We ran HSE06 at r²SCAN's lattice on a nearest-neighbor B_Be–V_O pair in wurtzite beryllium oxide in P6₃mc, #186 (C3v-symmetric defect, net charge +1) and found that its mean separation of the defect's boron atom from 3 neighbouring oxygen atoms is 1.522 angstrom.